Computed values

Formula, Space group, Case, Theory, Surface formation energy [J/m2]
SnPt₄Si₃, P2₁, (100) surface, r2SCAN, 0.69
Os₅Ta₄Li, C2/m, (201) surface, r2SCAN, 2.92